Computed values

| formula | space group | functional | result |
|---|---|---|---|
| GaPtNi₂ | P4/mmm, No. 123 | r²SCAN | B0 212 GPa |
| half-Heusler PtMgSb | - | derived from the RPA on a second structure type (on r2SCAN's orbitals) | abs(ΔE_RPA) vs. the PbFCl-type phase 194 meV atom⁻¹ |
| Fe₃Sr₄O₁₀ | I4/mmm, No. 139 | PBEsol+DMFT at 600 K, paramagnetic | maximum instantaneous local moment along a single axis (DMFT) 4.02 μB; largest long-lived local moment of the paramagnet along a single axis from dynamical mean-field theory 3.88 μB; Eg (DMFT, paramagnetic) 0.0 eV |
| Ta₂Ni₄O₉ | Pbcn, No. 60 | r²SCAN | enthalpy of formation -2.07 eV atom⁻¹ |
| knebelite (FeMnSiO₄) | - | r2SCAN+U | maximum local magnetic moment 4.25 μB; saturation magnetisation μ_0M_s 0.00 T; energy of the lowest non-ferromagnetic order relative to the ferromagnetic state -22 meV per magnetic atom |
| As2TeSe2 | Pmn21 | r²SCAN | B0 13 GPa |
| BaSi₄O₉ | P321, No. 150 | r²SCAN | calculated electronic band gap 5.32 eV |
| eta-Mn3N2 | I4/mmm | r²SCAN | magnetisation μ_0M computed with the r²SCAN functional 0.00 T |